[r²SCAN] amorphous oxide with a metal composition of In:Ga:Zn = 3:2:1, O atom (bonded to 3 In at 2.01 to 2.16 Å), quenched structure 8, no defects (remark: such values missed their lab check; a learned potential made the glass): ¹⁷O quadrupole coupling C_Q (eQV_zz/h) = 4.37 MHz, EFG tensor asymmetry = 0.66
[LAK on r2SCAN geometries] a-In-Zn-O (cation ratio In:Zn = 2:1), O atom (bonded to 2 In and 2 Zn; 3.03 Å from the defect) at interstitial H (charge -1; as a hydroxyl; nearest metals Zn at 2.4 Å, Zn at 2.7 Å, Zn at 2.7 Å, In at 2.8 Å and In at 2.9 Å) (remark: such values missed their lab check; a learned potential made the glass; it may ionize in a larger cell; metals trap two of the electrons, and in HSE06 such forms are almost never as stable as charge +1; includes a lasting rearrangement of the glass): ¹⁷O quadrupole coupling C_Q (eQV_zz/h) = -2.81 MHz
[r²SCAN] a-In-Ga-O (cation ratio In:Ga = 1:5), Ga atom (bonded to 5 O; 2.33 Å from the defect) at an O vacancy (charge 0; the missing O was bonded to 4 Ga; nearest metals Ga at 1.5 Å, Ga at 2.0 Å, Ga at 2.3 Å, Ga at 2.4 Å and Ga at 3.3 Å) (remark: such values missed their lab check; a learned potential made the glass): C_Q (e²qQ/h) of ⁷¹Ga = -14.5 MHz, EFG tensor asymmetry = 0.23
[r²SCAN] Pd2Si in P-62m, Fe2P-type structure, in tension along [2-1-10], other stresses relaxed (remark: this method missed its lab check): ideal tensile strength (first maximum of the true stress) = 7.29 GPa, theoretical strength as a fraction of the modulus of elasticity E = 0.072
[ωB97M-V//r2SCAN+rVV10] NiF2 (bulk) in P42/mnm, etch reaction NiF2(s) + C2H6(g) → NiF(C2H5)(g) + HF(g) (remark: only r2SCAN+rVV10 has a lab check's verdict; another spin state is close in energy): ΔE_overall per atom removed = 4.98 eV
[HSE] oxygen-vacancy–selenium complex near the interface of an amorphous SiO2 film on amorphous InGaZnO4, 1.3 Å into the a-InGaZnO4 from interface 1 (remark: one site in one model): total spin moment in charge state +2 = 0.00 μ_B, shortest bond length of the Se atom, to O, charge state +2 = 1.873 Å, Q(Se) from IAO analysis, charge state +2 = 0.19 e
[GGA-PBEsol] 1 ML Ge/Si(001)-2×1, otherwise clean, band of the bend of GeH bonded to Ge and two Si (2 modes per cell) at the reacting site after the step SiH2* → SiH* + H* (bridging neighbouring atoms of two dimers in one row (Ge and Ge)), 2.4 nm² surface cell (remark: not checked against measurements; the product may have lower forms; rough, from few k-points): integrated IR absorption intensity per cell, summed over both in-plane polarisations = 590 km/mol
[r2SCAN+rVV10] AlN (0001) face with adsorbed fluorine (F/top-layer Al atomic ratio = 0.75), Cl atom (bonded to Al of the surface) of reacted SiMe3Cl (split into C3H9Si (on F) and Cl (on Al)), adsorbed at a surface density of 1.00 × 10¹⁴ per cm² (remark: the slab has an unscreened polarization field; other products may be lower): d(Cl–Al_surf) = 2.14 Å, z − z(top heavy atom of the adsorbate-free surface) = 0.3 Å
[r2SCAN+rVV10] Rh6 adsorbed on clean wurtzite ZnO(10-10), lowest-energy isomer identified, without surface reaction (remark: this method missed its lab check; the intact adatom is only metastable; rests on an intact structure that is metastable against reacting with the surface): E_b/n relative to isolated adatoms (positive = attractive) = 1.53 eV, adatom detachment energy (one atom, final state an isolated adatom) = 1.96 eV
[rev-vdW-DF2] alpha-cristobalite SiO2 (101) surface carrying 4.9 × 10¹⁴ single silanols/cm², band of the bend of OH bonded to Si (the highest in wavenumber of 3 such; one mode per cell) at the reacting site before the step Mg-O-H* + HfCl4 → Mg-O-HfCl3* + HCl (earlier: MgCp2 binds at O-H and loses Cp as CpH, then H2O replaces the grafted group's Cp with OH, releasing CpH), 1.6 nm² surface cell (remark: not checked against measurements; other bonds also changed, which the equation doesn't show): IR intensity per cell with the field normal to the surface = 58 km/mol
[r2SCAN+rVV10] bare monoclinic-phase HfO2 (-111) substrate, Cl atom (bonded to 2 Hf of the surface) of the adsorbed product of the step ZrCl4 → ZrCl3* + Cl*, adsorbed at a surface density of 0.76 × 10¹⁴ per cm² (remark: the product may have lower forms): length of the shortest bond from chlorine to surface hafnium = 2.55 Å, distance from Cl to the farthest surface Hf atom bonded to it = 2.99 Å, z − z(top heavy atom of the adsorbate-free surface) = 0.9 Å
[optB88-vdW//rev-vdW-DF2] reaction Mo(C6H6)2* + O* → Mo(C6H6)* + cyclo[CH(O)CHCHCHCHCH]* on Mo(111) (remark: this method puts whole depositions too far uphill): energy of reaction with all species adsorbed separately = -2.92 eV
[r2SCAN+rVV10] surface-fluorinated α-Al2O3(0001), 10.2 F nm⁻², top Al atom (originally bonded to 3 F and 3 O) carrying 3 I (the surface has 3 F fewer), rebuilt surface, 1.37 nm² simulation cell (remark: a state may be metastable; the surface has many rebuilt forms, and lower ones may exist): Al atom outward displacement = 0.13 Å
[r2SCAN+rVV10] amorphous Si2N2O with 1.7 NH2, 3.4 OH and 3.4 NH per nm², etch step (*N)(*O)2Si(OH) + H2O(g) → (*O)2Si(OH)2 + *NH (H2O breaking the Si-N back bond, with a neighbouring group of the surface as the proton's relay), at the Si that starts bonded to O at 1.62, O at 1.63, O at 1.63 and N at 1.71 Å, whose 1.71 Å bond breaks, 1.18 nm² cell (remark: not checked against measurements; its edge-sharing tetrahedra may be unusually reactive; one patch of a glass that a learned potential made; one site of one small amorphous model; the surface is metastable, as it has a lower form): E(product) − E(separated reactants) = -0.44 eV
[binary-encounter-Bethe (BEB) theory on G0W0 levels//ωB97X-D3(BJ)] gaseous TiMe2, name: dimethyltitanium (remark: not checked against measurements): maximum total electron ionization cross section σ_max = 12.1 Å², electron energy at the peak of the ionisation cross section = 68 eV
[r2SCAN + T-matrix and Boltzmann transport] β-gallium sesquioxide, Zn_i, defect charge +2, concentration 1e20 cm⁻³, carrier-phonon scattering not included (remark: this method missed its lab check on dopants that give free carriers; the defect's scattering is probably a little low; the longest shear waves are probably too slow): average defect scattering rate of 1 THz phonons from the force-constant difference alone = 0.96 ns⁻¹
[r²SCAN] C interstitial near the Al2O3/4H-SiC(0001) interface, Al2O3/4H-SiC interface 2 (C face, (000-1)), 5.4 Å into the 4H-SiC, bonded to 1 C and 2 Si for q = +2, to 4 Si for q = -2 (remark: one site in one model; its depth differs with its charge; the same calculation in HSE06 missed its lab check): effective correlation energy U (negative for negative-U behavior), charge state +1 = 0.70 eV, effective correlation energy U (negative for negative-U behavior), charge state 0 = 1.05 eV
[DFT-LDA] wurtzite ZnO with Sc on 8.33% of the cation sites and compensating vacancies on 4.17% of the cation sites, stress-free, one quasi-random Zn42Sc4O48 cell, uniform polarization reversal through the layered hexagonal structure (remark: not checked against measurements): ferroelectric switching barrier = 65.8 meV per formula unit, reaction energy of polarization switching, E_final − E_initial, without dopant rearrangement = -4.2 meV per formula unit
[PBEsol on HSE06 geometries] rutile tin(IV) oxide in P42/mnm, no. 136, (Zn_Sn–F_O) defect complex, charge 0, spin 1/2, about Cs symmetry, nucleus: Sn with 6 O at 2.06 to 2.07 Å, 4.81 Å from the atom with the most spin, mean of 2 alike (remark: the isotropic part lacks core polarization): a_iso(¹¹⁹Sn) = 22.9 MHz, anisotropic part (A∥ − a)/2 of the ¹¹⁹Sn hyperfine interaction = -0.25 MHz
[HSE] F on Te's site in free-standing monolayer GaTe (remark: such sites, shapes and spins missed their lab check): overall spin moment when the charge is +1 = 0.0 μ_B, d(F–Ga) to the nearest neighbour at q = +1 = 2.04 Å, F Bader charge, charge state +1 = -0.81 e, overall spin moment when the charge is 0 = 1 μ_B, d(F–Ga) to the nearest neighbour at q = 0 = 2.00 Å, F Bader charge, charge state 0 = -0.83 e
[r2SCAN ΔSCF] non-crystalline InGaZnO4 formed by cooling at 3 kelvin per picosecond, In atom (with a share of the trapped electrons; neighbours O at 2.14, 2.22 and 2.29 Å; nearest metal In at 2.98 Å; 1.41 Å from the defect) at an O vacancy (charge 0; the missing O was bonded to 2 In and 1 Ga; nearest metals In at 1.4 Å, In at 2.3 Å, Ga at 2.4 Å, In at 3.1 Å and Zn at 3.2 Å) (remark: not checked against measurements; a learned potential made the glass): In 3d core-level shift (CLS) from the mean In binding energy in the pristine film = -0.28 eV
[HSE06 on r2SCAN geometries] amorphous oxide with a metal composition of In:Ga:Zn = 1:2:1, Zn atom (bonded to 3 O; to 4 O without the defect; 1.72 Å from the defect) at an O vacancy (charge 0; the missing O was bonded to 1 In, 1 Ga and 1 Zn; nearest metals Ga at 1.7 Å, Zn at 1.7 Å, In at 2.9 Å, Ga at 3.1 Å and Ga at 3.2 Å) (remark: such values missed their lab check; a learned potential made the glass; includes a lasting rearrangement of the glass): ⁶⁷Zn quadrupole coupling constant (C_Q) = 12.0 MHz
[HSE] near-interface Si dangling bond (back bonds to two Si, one O) with Br added, HfO2/SiO2 on Si(001), at a depth of 0.5 Å in Si, measured from interface 4 between its lower (001) face and SiO2 (remark: one site in one model; the site was built around H, so may be tight; a lower structure may be missing; its depth differs with its charge; not checked against measurements): energy gain on capture of a free Br atom (positive if bound) without change of the charge state 0 = 3.66 eV, dissociation energy to release a free Br atom with the Fermi level at the VBM of Si (positive if bound) = 3.42 eV, energy gained on binding a free bromine atom when the Fermi level lies at silicon mid-gap = 3.66 eV, Br detachment energy to a free atom (electron chemical potential at the Si conduction band bottom, positive if bound) = 3.63 eV
[G0W0@ωB97X-D3(BJ)//ωB97X-D3(BJ)] gaseous GeMe(SiH3), name: methyl(silyl)germanium: BE of occupied level 1 (levels counted from the highest, degeneracies grouped) = 8.3 eV, BE of occupied level 2 (levels counted from the highest, degeneracies grouped) = 10.1 eV, BE of occupied level 3 (levels counted from the highest, degeneracies grouped) = 12.3 eV, BE of occupied level 4 (levels counted from the highest, degeneracies grouped) = 14.3 eV, BE of occupied level 5 (levels counted from the highest, degeneracies grouped) = 15.5 eV, BE of occupied level 6 (levels counted from the highest, degeneracies grouped) = 17.9 eV